crystal; system; method; remark; potential energy relative to the slab at rest and the projectile at infinity [eV]
bare TiN(100); one impact of a neutral 5 eV Cl atom, incident along the normal, aimed at a point 0.1 Å from the highest Ti atom, on a line that passes 0.10 Å from Ti 0.2 Å below the top and 0.10 Å from N 2.2 Å below the top, slab at 0 K, at the moment of the greatest force on the projectile; PBEsol on r2SCAN geometries; "not checked against measurements; one trajectory, not a mean"; 2.79
fluorinated (-111) surface of monoclinic HfO2 with 18.3 fluorine atoms per square nanometer; one impact of a neutral 25 eV Br atom, along the normal, straight-in line passing 1.14 Å from F (z = +1.0 Å) and 1.30 Å from Hf (z = −0.5 Å), z from the top, slab at 0 K, when the projectile feels its largest force; r2SCAN+rVV10 on r2SCAN geometries; "not checked against measurements; one trajectory, not a mean"; 11.17